Calculated properties

ScAgS2 (R3m), (11-20) surface, 3.7 Å film / GGA-PBEsol / mean NN distance: 2.426 Å / separation of the film's two opposite outermost atomic planes: 2.306 Å / separation of the closest pair of atoms: 2.407 Å
tetragonal BiBrO / PBEsol+D3 / computed minimum direct band gap: 2.172 eV [measured: smallest direct gap 3.0 eV (293 K, optical absorption)]
HfMoN₂ (P-6m2), (11-20) face, d_slab = 4.5 Å / GGA-PBEsol / mean NN distance: 2.033 Å / separation of the film's two opposite outermost atomic planes: 2.995 Å / separation of the closest pair of atoms: 2.007 Å
ordered PbSn₂Se₁.₅Te₁.₅ (P2/m) / SevenNet-0 (machine-learned potential) / atomic volume: 31.1 Å³ per atom
Pt3SSe5, P substituting for S in a sheet, 1 in 4 / GGA-PBEsol (remark: doubtful) / electron affinity: 5.14 eV
ordered Mg₀.₅Cd₀.₂₅Zn₀.₂₅O (P4mm), phosphorus atom occupying an oxygen lattice site (next to 1 Cd, 1 Mg and 4 Zn), site fraction 1/16 / RPBE / computed energy gap between occupied and unoccupied states: 0.000 eV
ScTaO4 (Cmmm), neutral O vacancy (next to 1 Sc and 2 Ta), under -1.6% of biaxial strain in the (001) plane ({001} on the underlying tetragonal axes), 24-atom cell, from the pure elements / GGA-PBEsol / E_f: 6.39 eV
ordered Hf₀.₂Zr₀.₈O₂ (I4/m), neutral oxygen vacancy defect (next to 4 Zr), supercell of 45 atoms / GGA-PBE (remark: doubtful) / net spin magnetic moment per cell: 1.997 Bohr magnetons
δ-CW, (11-20) face, d_slab = 5.8 Å / GGA-PBE / density of states N(E) averaged over approximately EF ± 0.2 eV: 0.593 states/eV per atom
ordered Ta₀.₅Nb₀.₅N (Amm2), (100) face, d_slab = 10.3 Å / SCAN (remark: doubtful: it includes the strain energy of another functional's geometry) / γ_surf: 3.29 J/m^2
CdI2-type Se₂Sn, free-standing 2D crystal, 4L / PBE+D3(BJ) / mean NN distance: 2.731 Å / distance between the outermost atomic planes: 21.27 Å / mean spacing of neighbouring layers: 6.027 Å
O₃Rb₂Sn₂ (R-3m) / HSE06@PBE / computed Eg: 1.89 eV